- Ca1 Ge1 O5 Ti1 (C2/c, no. 15), (110) surface plane, terminated by O over CaGeO, from the bulk band edges: HSE valence band maximum below the vacuum level 8.70 eV
- olivine-type NaHoGeO₄, (010) surface plane, terminated by half a layer of Na over O, from the bulk band edges: r²SCAN (remark: 4f levels left out) valence band maximum below the vacuum level 6.52 eV
- B1 Mn1 O4 Sr1 (Pnma, no. 62), (101) surface plane, terminated by O (out of SrO₃) over B, SrO₂ (out of SrO₃) and Sr, from the bulk band edges: HSE valence band maximum below the vacuum level 5.39 eV
- Ir1 Si1 Te1 (P2₁/c, no. 14), (010) surface plane, terminated by Si over Te, from the bulk band edges: r²SCAN valence band maximum below the vacuum level 5.51 eV